DFT results

Calculations on a Si–Zn defect pair (SiAs–ZnGa) in GaAs (gallium arsenide) (charge -1, spin 1/2, about C3v symmetry, nucleus: As with 4 Ga at 2.45 to 2.48 Å, 3.95 Å from the atom with the most spin, mean of 3 alike) with PBEsol on HSE06 geometries (remark: the isotropic part lacks core polarization; in a test radical the isotropic part was over 25% off the all-electron value) yield an A_iso(⁷⁵As) of 28.4 MHz and a ⁷⁵As dipolar hyperfine coupling A_dip (A∥ = A_iso + 2A_dip) of 15.1 MHz.